First-principles data

| compound | symmetry | case | method | remark | result |
|---|---|---|---|---|---|
| the aqueous cleavage of the Sn-O bond of Sn(OH)3-OSn(OH)3 (a cluster model of SnO2) by HF2⁻ | - | 6 further explicit waters, etchant at 1 mol/L, a path on which the metal first binds the new group | ωB97M-V/C-PCM//B3LYP-D4 | this method missed its lab check; the metal has fewer neighbors than in many solids, so may react far more easily than its film; the metal may hold too few waters; ωB97M-V's barriers on metals are below measured ones; forms with a further bridge, which can be much lower, were left out | overall free-energy barrier ΔG‡ (25 °C, largest climb from the reactants or any earlier minimum) 68.5 kJ mol⁻¹; log10 of the per-bond transition state theory rate in s⁻¹ at 25 °C in 1 M etchant 0.8 |
| ZrO2 in the polar orthorhombic Pca2_1 structure with Y replacing 3.12% and Gd replacing 3.12% of the cations, charge-balanced by vacancies on 1.56% of the O sites | - | fully relaxed at zero stress, one Zr30YGdO63 special quasirandom structure, uniform switching path that exchanges the polar and spacer layers | r2SCAN | not checked against measurements | ferroelectric switching barrier 32.4 meV per formula unit; energy offset of the reversed-polarization state from the starting state, without dopant migration 15.5 meV per formula unit; spontaneous polarization P_s (half the switched charge along c) 45.3 μC/cm² |
| clean rutile TiO2(110) surface | - | recoil ejection of O from the surface, outermost O held by 2 O-Ti bonds to the surface, knocked at 50° to the outward normal with a random open azimuth, 11.1 eV recoil, single trajectory, 1.15 nm² slab cell, 0 K | r2SCAN molecular dynamics | - | surface-normal KE of O (t = 7.31 fs) 3.43 eV; surface-normal KE of O (t = 17.29 fs) 1.33 eV; surface-normal KE of O (t = 34.46 fs) 0.38 eV; surface-normal KE of O (t = 59.36 fs) 0.35 eV; surface-normal KE of O (t = 83.94 fs) 0.28 eV |
| SiO2(101) (α-cristobalite, single SiOH: 4.9 nm⁻²) | - | N atom (in C10H26MoN3O; bonded to C and Mo) of the adsorbed product of the step O-Mo(NtBu)2(NMe2)* + H2O → O-Mo(NtBu)(NHtBu)(NMe2)(OH)* (earlier: Mo(NtBu)2(NMe2)2 binds at O-H and loses NMe2 as HNMe2), surface concentration Γ = 0.61 nm⁻² | PBEsol ΔSCF on r2SCAN+rVV10 geometries | not checked against measurements; the product may have lower forms | core-level N 1s binding-energy shift (relative to N bonded to C and Mo in gaseous Mo(NtBu)2(NMe2)2) 1.59 eV |
| protolysis of Ti(N(CH3)2)4 by HI in the gas phase, giving Ti(N(CH3)2)3I and HN(CH3)2 | - | - | r2SCAN-D4//ωB97X-D3(BJ) | the same calculation in ωB97M-V missed its lab check on transition metals' reaction enthalpies | molar reaction enthalpy Δ_rH at T = 298 K -104.2 kJ mol⁻¹ |
| zircon-type HfSiO4 | - | P_Si–F_O complex, charge -4, C1 symmetry, local vibrational mode: the 2nd highest of 3, mostly of atoms other than the defect's P and F, in a phonon gap | RPBE at r2SCAN's lattice | its lab check passed, but had no case like this; may lie within the host's longitudinal optical band | harmonic wavenumber ν̃ 695 1/cm |
| HfZrO4 | #4 | Co_i, alloy with an ordered atomic arrangement | HSE06 | this charge state isn't settled | shortest Co–O separation, defect charge -2 1.97 Å; shortest Co–O separation, defect charge -3 1.97 Å |
| C54-type TiSi2(001), clean and reconstructed, after S adsorption at 5.1 nm⁻² | - | surface unit cell of 1.57 nm² | r2SCAN+rVV10 | a rebuilt layer, which a real surface needn't reach | q_Ti from Bader analysis before modification, averaged over surface Ti that will bond to 2 added S 1.25 e; Q_Bader (mean, after modification) of surface Ti bonded to 2 added S 1.29 e; avg. length of intact Ti–Si/Ti–Ti back bonds, before modification, surface Ti binding 2 added S 2.633 Å; mean bond length of the unbroken Ti–Si and Ti–Ti backbonds after surface modification (surface Ti bound to 2 of the added S atoms) 2.662 Å |